Computed values

optB88-vdW//rev-vdW-DF2 run on elementary step Al(C₂H₅)Cl* → AlCl* + C₂H₅* over Al/Cu-terminated CuAl₂(101) (θ phase) (remark: the same calculation in rev-vdW-DF2 missed its lab check) finished: forward barrier Ea,fwd, referenced to the adsorbed reactant = 0.82 eV
optB88-vdW//rev-vdW-DF2 run on AlI₃* → AlI₂* + I* on Rh-precovered Al/Rh-terminated RhAl(110) (15.8 Rh/nm²), slab cell with a surface area of 1.01 nm² (remark: the same calculation in rev-vdW-DF2 missed its lab check on clean surfaces' barriers; the surface itself rearranges; a bond is so stretched that an adsorbate may be little more than its pieces; an adsorbed state may be short-lived; it may split as it lands; a ligand has nearly left the adsorbed molecule) finished: forward barrier Ea,fwd, referenced to the adsorbed reactant = 0.25 eV
rev-vdW-DF2 run on dissociation of adsorbed SiH₄ into adsorbed SiH₃ and H on the I-covered, Si-terminated NbSi₂(101̄2) surface (5.2 I nm⁻²), slab cell with a surface area of 1.53 nm² (remark: this method missed its lab check on clean surfaces' barriers; the layer rearranges into a higher form than its reference, and a lower one may exist; the surface itself rearranges) finished: forward barrier Ea,fwd, referenced to the adsorbed reactant = 0.19 eV
rev-vdW-DF2 run on surface reaction SiFN(CH₃)₂_ads → N(CH₃)₂_ads + SiF_ads on Mo₅Si₃(110), Si termination (remark: this method missed its lab check) finished: forward barrier Ea,fwd, referenced to the adsorbed reactant = 0.98 eV
rev-vdW-DF2 run on reaction NiCp(NO)* → Ni(cyclo[CCHCHCHCH])(NO)* + H* on Al/Ni-terminated NiAl(110) precovered with 10.7 H per nm², slab cell with a surface area of 0.94 nm² (remark: this method missed its lab check on clean surfaces' barriers; the layer rearranges into a higher form than its reference, and a lower one may exist; the barrier may be too high, as the path starts above the reactants' lowest state) finished: forward barrier Ea,fwd, referenced to the adsorbed reactant = 2.18 eV
optB88-vdW//rev-vdW-DF2 run on reaction Ru(EtCp)(dmpd)* → Ru(dmpd)* + (EtCp)* on Ru(10-11), dmpd: 2,4-dimethylpentadienyl (remark: the same calculation in rev-vdW-DF2 missed its lab check; a lower path, on which other bonds change too, may exist; DFT didn't follow the whole path) finished: forward barrier Ea,fwd, referenced to the adsorbed reactant = 1.29 eV, energy of the activated complex relative to the reactant in the gas phase = -0.46 eV
r²SCAN+rVV10//rev-vdW-DF2 run on reaction Si₂H₆* → SiH₃SiH₂* + H* on Ru/Si-terminated CsCl-type RuSi(110) precovered with 14.4 Si per nm², slab cell with a surface area of 0.97 nm² (remark: the same calculation in rev-vdW-DF2 missed its lab check on clean surfaces' barriers) finished: forward barrier Ea,fwd, referenced to the adsorbed reactant = 0.67 eV, energy of the activated complex relative to the reactant in the gas phase = 0.32 eV
rev-vdW-DF2 run on surface reaction HCOOH_ads → CHOH_ads + O_ads on Ir(211) with 12.8 × 10¹⁴ cm⁻² of preadsorbed F, slab cell with a surface area of 1.09 nm² (remark: this method missed its lab check on clean surfaces' barriers; the layer rearranges into a higher form than its reference, and a lower one may exist; the barrier may be too low, as DFT didn't follow the whole path) finished: forward barrier Ea,fwd, referenced to the adsorbed reactant = 2.41 eV, Ea of the reverse step, with the products adsorbed apart as the reference = 1.84 eV, energy of the activated complex relative to the reactant in the gas phase = 1.26 eV, change in transition-state energy from the clean surface, with both energies relative to the gas = 1.73 eV
RPBE//rev-vdW-DF2 run on reaction AlH3(N(CH3)3)* → AlH2(N(CH3)3)* + H* on Al/Co-terminated CoAl(110) precovered with 3.3 CH2CHCH2 per nm², slab cell with a surface area of 0.91 nm² finished: forward barrier Ea,fwd, referenced to the adsorbed reactant = 0.27 eV, energy of the activated complex relative to the reactant in the gas phase = -1.05 eV, change in transition-state energy from the clean surface, with both energies relative to the gas = 1.39 eV
r²SCAN+rVV10//rev-vdW-DF2 run on the reaction SiH2(CH3)2* → SiH(CH3)2* + H* on W(110) (remark: the same calculation in rev-vdW-DF2 missed its lab check; it probably has a faster way to split) finished: forward barrier Ea,fwd, referenced to the adsorbed reactant = 0.04 eV, energy of the activated complex relative to the reactant in the gas phase = -2.69 eV
RPBE//rev-vdW-DF2 run on loss of H from Rh(acac)(CO)₂* to give Rh(CH₃C(O)CHC(CH₂)O)(CO)₂* and H* on Rh(211) precovered by NH at 7.9 per nm², 1.78 nm² cell, acac: acetylacetonate finished: forward barrier Ea,fwd, referenced to the adsorbed reactant = 2.08 eV, energy of the activated complex relative to the reactant in the gas phase = 2.09 eV
RPBE//rev-vdW-DF2 run on the reaction Al(C2H5)2(acac)* → Al(C2H5)2* + acac* on Al/Ru-terminated RuAl(110), acac: acetylacetonate (remark: the reactant is unbound in this method, so this means little) finished: forward barrier Ea,fwd, referenced to the adsorbed reactant = 0.60 eV
RPBE//rev-vdW-DF2 run on elementary step CHC* → CH* + C* on Ti₅Si₃(0001) with mixed Si/Ti termination (remark: the program warned about an electronic state) finished: forward barrier Ea,fwd, referenced to the adsorbed reactant = 2.16 eV
rev-vdW-DF2 run on SiH₂I₂* dissociation to SiHI₂* and H* on the Co/Si-terminated CoSi(100) surface at a preadsorbed CH₂CHCH₂ coverage of 3.4 nm⁻², slab cell with a surface area of 1.17 nm² (remark: this method missed its lab check on clean surfaces' barriers; the layer rearranges into a higher form than its reference, and a lower one may exist; it may split as it lands) finished: forward barrier Ea,fwd, referenced to the adsorbed reactant = 0.01 eV
r²SCAN+rVV10//rev-vdW-DF2 run on the reaction (CH3)2NNH2* → CH3N(CH2)NH2* + H* on Mo(110) precovered with 2.3 acac per nm², 1.75 nm² cell, acac: acetylacetonate (remark: the same calculation in rev-vdW-DF2 missed its lab check on clean surfaces' barriers; the layer has a lower arrangement that the search missed) finished: forward barrier Ea,fwd, referenced to the adsorbed reactant = 0.51 eV
optB88-vdW//rev-vdW-DF2 run on reaction SiH2I2* → SiHI2* + H* on Si-terminated CoSi2(111) precovered with 2.7 Me-amd per nm², 1.49 nm² cell, Me-amd: N,N'-dimethylacetamidinate (remark: the same calculation in rev-vdW-DF2 missed its lab check on clean surfaces' barriers; the layer has a lower arrangement that the search missed; the barrier may be too low, as DFT didn't follow the whole path) finished: forward barrier Ea,fwd, referenced to the adsorbed reactant = 0.50 eV, energy of the activated complex relative to the reactant in the gas phase = -0.38 eV